Simulation summary

[r²SCAN] Ba₃Sc₂HfO₉ (space group P3̄m1, no. 164), +0.5% equibiaxial strain in (0001): strain normal to the (0001) plane = -0.418 %
[LDA] In₄SnSe₈ (space group R3m, no. 160): density of states within about 0.4 eV of the Fermi level = 0.417 states/eV per atom
[GGA-PBEsol] YScRh2Te2 (space group P-4m2): hole mass (harmonic mean over directions) = 0.185 m_e
[SevenNet-0 (machine-learned potential)] Fe₇Pt (space group I4/mmm, no. 139): energy of formation = -0.1 eV/atom